Simulation summary

Mg₂Ni₃In₂ (R3m)
functional: r2SCAN
bulk resistivity times mean free path along the axis where the product is largest: 23.1 ×10⁻¹⁶ Ω m²

MgAuZn₂ (I4̄m2)
functional: r2SCAN
bulk resistivity times mean free path along the axis where the product is largest: 12.2 ×10⁻¹⁶ Ω m²

La₂RhPt (P2₁/m)
functional: r2SCAN
bulk resistivity times mean free path along the axis where the product is largest: 19.0 ×10⁻¹⁶ Ω m²

Ti₆CuAl₅ (Cmmm)
functional: r2SCAN
bulk resistivity times mean free path along the axis where the product is largest: 39.8 ×10⁻¹⁶ Ω m²

ZrWMn (Imma)
functional: r2SCAN
bulk resistivity times mean free path along the axis where the product is largest: 51.6 ×10⁻¹⁶ Ω m²

Sc2CoP (P21/m)
functional: r2SCAN
bulk resistivity times mean free path along the axis where the product is largest: 88.1 ×10⁻¹⁶ Ω m²

SrPd₄Zn₆ (P6̄m2)
functional: r2SCAN
bulk resistivity times mean free path along the axis where the product is largest: 12.3 ×10⁻¹⁶ Ω m²

MoPt₆Ag (P4/mmm)
functional: r2SCAN
bulk resistivity times mean free path along the axis where the product is largest: 25.2 ×10⁻¹⁶ Ω m²